Computed values

* LiZn3 intermetallic [P63/mmc, no. 194]: PET-OMAD-S (machine-learned potential) formation energy -0.17 eV/atom
* titanium oxide (TiO2) [Pnma, no. 62]: PBE (remark: doubtful: it includes the strain energy of another functional's geometry) formation energy -3.04 eV/atom [measured: TiO2 (phase not stated): formation enthalpy = -944.7 kJ/mol (298 K)]